[transition-state theory on optB88-vdW//r2SCAN+rVV10] amorphous SiO₂ with 4.1 OH/nm², reaction OH* + phenol → OPh* + H2O, A = 1.45 nm², P = 10 Pa (remark: not checked against measurements; one patch of a glass that a learned potential made; the slab has a lower form): Arrhenius activation energy for desorption of the gaseous product at 250 °C = 0.46 eV, decadic logarithm of the rate constant for release of the gaseous product from the surface in s⁻¹ at 250 °C = 11.2